DFT results

When rhodium deposition on Rh(111) via successive Rh(EtCp)(chd) and N₂H₄ thermal ALD half-cycles (doses: 10 Pa for 2 s then 100 Pa for 10 s, with 5 s purges, chd: 1,3-cyclohexadiene) is calculated with a mean-field microkinetic model on r²SCAN+rVV10//rev-vdW-DF2 (worse than guessing on published processes) (remark: this model missed its lab check; the model has no sink for the precursor's carbon, so any that stays limits growth; the slab's lower magnetic state isn't used), the lower limit of the ALD temperature window (scanned from 50 to 400 °C) is 375 °C.
We ran HSE06 on an O vacancy with 2 neighboring O replaced by 2 N, near the a-HfO₂/a-InGa₃Zn₂O₈ interface (at a depth of 0.7 Å in amorphous InGa₃Zn₂O₈ from interface 1) (remark: one site in one model; shallow levels aren't counted; the defect moves or rebonds away from this site; includes a wider rearrangement of the stack) and found that its equilibrium trap charge state with EF at Ev of a-InGa₃Zn₂O₈ is 4 e and its stable charge state at the CBM of amorphous InGa₃Zn₂O₈ is 0.00 e.
We ran PBE0-D3(BJ)//ωB97X-D3(BJ) on Si₅H₁₂(g) dissociating to Si(SiH₃)₃(g) and SiH₃(g) (remark: not checked against measurements) and found that its bond dissociation energy D_0 is 3.06 eV.
We ran HSE06 on Vac_Si-B_Si in diamond cubic Si (charge 0, spin 1/2, about Cs symmetry, nucleus: Si with 4 Si at 2.36 Å, 5.9 Å from the atom with the most spin, mean of 2 alike) (remark: the isotropic part lacks core polarization) and found that its smallest-magnitude principal value of the ²⁹Si hyperfine tensor is -9.70 MHz, its median-magnitude eigenvalue of A(²⁹Si) is -10.1 MHz and its largest-magnitude principal value of the ²⁹Si hyperfine tensor is -16.0 MHz.
We ran PBE0-D3(BJ)//ωB97X-D3(BJ) on gaseous Pb(OH)2 (name: dihydroxolead) (remark: not checked against measurements) and found that its first vertical ionization energy is 9.83 eV, its adiabatic ionization energy is 9.35 eV, its E(neutral) − E(anion) with both at the neutral equilibrium geometry is 0.50 eV, its EA (adiabatic) is 0.74 eV and its VDE of the anion is 1.01 eV.
When Vac_N-In_Ga in hexagonal GaN (net magnetization 1 μB (q = +2), 0 μB (q = +1)) is calculated with r2SCAN (remark: one charge would lose its carrier to a band; from an extrapolated curve; such values missed their lab check), the Franck–Condon relaxation energy in charge state +2 after a vertical transition from charge state +1 is 0.54 eV and the Huang–Rhys factor S for relaxation in charge state +2 from the geometry of charge state +1 is 23.
When H₃PO₄ attack on a Ge(OH)F₂-OGe(OH)₃ cluster representing GeO₂ with Ge–O bond rupture in aqueous medium (with 3 extra explicit water molecules and 1 M etchant, via an associative route) is calculated with LC-ωPBE-D3(BJ)/SMD//B3LYP-D4 (remark: this method missed its lab check; in ωB97M-V/SMD it lies below a neighboring minimum, so is no barrier from that side), the Gibbs free energy change at 25 °C from the separated reactants to transition state 4 (in which 2 H transfers occur) is -2.5 kJ/mol.
When Al in Fm-3m (under a constant hydrostatic pressure of 4 GPa) is calculated with RPBE, the lattice constant a is 3.999 Å. When Al (Fm-3m) at ambient pressure is measured, a = 4.05 Å (99.5% purity).
When the gas-phase dissociative electron attachment e⁻ + SnCl4(PMe3) → SnCl3(PMe3)⁻ + Cl is calculated with ωB97M-V//ωB97X-D3(BJ) (remark: not checked against measurements), the thermochemical threshold at 0 K is 0.07 eV.
We ran rev-vdW-DF2//r²SCAN+rVV10 on the ligand transfer F* + GeCl4 → Cl* + GeFCl3, which hands Cl to a top Zr atom (originally bonded to 6 F) on (100) crystal plane of beta-phase ZrF₄, as a surface (1.54 nm^2 surface supercell) (remark: not checked against measurements) and found that its adsorption energy of the unreacted molecule (negative = exothermic) is -0.37 eV, its energy of reaction between the separated reactants and the separated products is 0.39 eV, its energy change from the separated reactants to the products as adsorbed, desorption not included is 0.00 eV and its desorption energy of the gaseous reaction product is 0.40 eV.
We ran HISS on an N vacancy near the interface of pseudomorphic Al0.25Ga0.75N on GaN(0001) (1.0 Å into the Al0.25Ga0.75N from interface 1, the Ga face, (0001), of GaN against Al0.25Ga0.75N, at a site bonded to 4 Ga) (remark: one site in one model; the same calculation in HSE06 missed its lab check) and found that its effective correlation energy U_eff at charge state +2 is -0.06 eV, its effective correlation energy U_eff at charge state +1 is 2.78 eV and its effective correlation energy U_eff at charge state 0 is 0.05 eV.
We ran HISS on O vacancy in low-density a-InGaZnO₄ (density 5.24 g/cm³) (averaged over sites) (remark: a learned potential made the glass; not checked against measurements) and found that its (2+/0) level's depth below the conduction band minimum is 0.52 eV, its Ec − E(+2/0), both charge states taken after any downhill hop is 0.35 eV and its Ec − Et(+2/0), both charges kept at one site is 0.58 eV.